Simulation summary

Task: estimate the GGA-PBEsol result for InTa₄Se₄S₄(0 0 1) surface (F4̄3m) (10.4 Å thick film).
Answer: surface energy 0.3 J/m²

Task: estimate the GGA-PBEsol result for the (0 0 1) facet of tantalum titanium oxide (TaTi₂O₆) (P4₂/mnm) (8.9 Å thick film).
Answer: surface energy 1.2 J/m²

Q: What does r²SCAN give for the (1 1 0) facet of Ti-Ta-Mo compound Ti₂TaMo₃ (P4mm) (4.4 Å thick film)?
A: The surface energy is 2.5 J/m².

Task: estimate the GGA-PBEsol result for the (0001) facet of Y-Pt-Pd compound YPt₂Pd₃ (R3̄m) (7.0 Å thick film).
Answer: surface energy 1.6 J/m²

Q: What does MACE-MPA-0 (machine-learned potential) give for the (001) surface of HfCrAl4 (Pmma) (19.7 Å film)?
A: The surface energy is 1.2 J/m².

Task: estimate the r²SCAN result for the (1 0 0) facet of Ag-Al compound AgAl (P4/mmm) (7.1 Å thick film).
Answer: surface energy 1.0 J/m²

Q: What does PET-MAD-S 1.6 (machine-learned potential) give for the (010) surface of CdHg2Zn2Se5 (Imm2) (6.3 Å film)?
A: The surface energy is 0.4 J/m².

Q: What does HSE give for the (11-20) surface of NaHS (R3m) (6.6 Å film)?
A: The surface energy is 0.2 J/m².

Q: What does PET-OMat-S (machine-learned potential) give for the (1 1 0) facet of Pd-Ag-Ga compound Pd₂AgGa (P4/mmm) (6.2 Å thick film)?
A: The surface energy is 1.0 J/m².

Task: estimate the vdW-DF-cx result for the (0 1 0) facet of cesium sodium vanadium oxide (Cs₂NaVO₄) (P2₁/m) (6.1 Å thick film) (remark: doubtful: it includes the strain energy of another functional's geometry).
Answer: surface energy 0.4 J/m²

Task: estimate the r²SCAN result for the (1 1 0) facet of Sr-Ag-Bi compound Sr₂AgBi (Fm3̄m) (14.0 Å thick film).
Answer: surface energy 0.5 J/m²

Task: estimate the r²SCAN result for the (1 0 0) facet of Sc-Ru-Zn compound Sc₂RuZn₄ (P4/nmm) (13.4 Å thick film).
Answer: surface energy 1.6 J/m²

Task: estimate the r²SCAN result for the (001) surface of NbSeI (F-43m) (10.7 Å film) (remark: doubtful: the reference from which the result counts may be unsound).
Answer: surface energy 0.1 J/m²

Q: What does r²SCAN give for the (0 1 0) facet of vanadium niobium oxide (VNbO₄) (C2/c) (10.0 Å thick film) (remark: doubtful: the cell isn't fully relaxed)?
A: The surface energy is 0.3 J/m².

Q: What does HSE03+SOC give for the (010) surface of W2GeSi3 (P21/m) (9.1 Å film) (remark: doubtful: it includes the strain energy of another functional's geometry)?
A: The surface energy is 2.3 J/m².

Q: What does r²SCAN+SOC give for the (1 0 1) facet of Mg-Au-Bi compound Mg₂Au₃Bi (P4/mmm) (12.7 Å thick film) (remark: doubtful: it includes the strain energy of another functional's geometry)?
A: The surface energy is 0.9 J/m².